Simulation summary

cubic hafnium carbide (HfC) in No. 225, Ag diffusing by the vacancy mechanism, substitutional on the Hf site, paired with V_Hf
functional: optB86b-vdW on r2SCAN geometries
remark: not checked against measurements
solute-vacancy binding energy (positive if they attract): 3.04 eV

hexagonal tantalum disilicide (TaSi₂) in No. 180, Cr diffusing by the vacancy mechanism, substitutional on the Ta site, paired with V_Ta
functional: RPBE on r2SCAN geometries
remark: not checked against measurements
solute-vacancy binding energy (positive if they attract): 0.21 eV

orthorhombic titanium monosilicide (TiSi) in No. 62, Zn diffusing by the vacancy mechanism, replacing silicon, paired with a silicon vacancy, with b < c < a
functional: DFT (r2SCAN)
remark: not checked against measurements
solute-vacancy binding energy (positive if they attract): -0.04 eV

cubic ruthenium aluminide (RuAl) in No. 221, Be diffusing by the vacancy mechanism, substitutional on the Ru site, paired with V_Ru
functional: RPBE on r2SCAN geometries
remark: not checked against measurements
solute-vacancy binding energy (positive if they attract): 0.26 eV

cubic cobalt disilicide (CoSi₂) in No. 225, Zn diffusing by the vacancy mechanism, substitutional on the Si site, paired with V_Si
functional: optB86b-vdW on r2SCAN geometries
remark: not checked against measurements; a structure wasn't relaxed in its final electronic state
solute-vacancy binding energy (positive if they attract): 0.11 eV

hexagonal tungsten carbide (WC) in No. 187, In diffusing by the vacancy mechanism, substitutional on the C site, paired with V_C
functional: RPBE on r2SCAN geometries
remark: not checked against measurements
solute-vacancy binding energy (positive if they attract): 0.52 eV

Mo3Al in Pm-3n, Ge migration by the vacancy mechanism, starting from Ge on Mo's site and a vacancy of Mo, whose lowest pair has Ge moved to Al's site
functional: DFT (r2SCAN)
remark: not checked against measurements; the host rearranges differently round the pair and the lone vacancy
solute-vacancy binding energy (positive if they attract): 1.51 eV

cubic nickel monoaluminide (NiAl) in No. 221, Ca diffusing by the vacancy mechanism, substitutional on the Al site, paired with V_Al
functional: DFT (r2SCAN)
remark: not checked against measurements; in the lowest pair an atom of Ni has filled the Al vacancy and left its own site empty
solute-vacancy binding energy (positive if they attract): 0.74 eV

RuTi in Pm-3m, K migration by the vacancy mechanism, on Ru's site, paired with a vacancy of Ru
functional: RPBE on r2SCAN geometries
remark: not checked against measurements
solute-vacancy binding energy (positive if they attract): 0.51 eV

trigonal ditungsten carbide (W₂C) in No. 162, Sb diffusing by the vacancy mechanism, substitutional on the W site, paired with V_W
functional: optB86b-vdW on r2SCAN geometries
remark: not checked against measurements; the host rearranges differently round the pair and the lone vacancy
solute-vacancy binding energy (positive if they attract): 1.90 eV

IrSi in Pnma, Al migration by the vacancy mechanism, on Si's site, paired with a vacancy of Si, axes b < a < c
functional: PBEsol on r2SCAN geometries
remark: not checked against measurements
solute-vacancy binding energy (positive if they attract): 0.07 eV

TiSi2 in Fddd, Co migration by the vacancy mechanism, starting from Co on Si's site and a vacancy of Si, whose lowest pair has Co moved to Ti's site, axes a < b < c
functional: RPBE on r2SCAN geometries
remark: not checked against measurements; the host rearranges differently round the pair and the lone vacancy
solute-vacancy binding energy (positive if they attract): 0.72 eV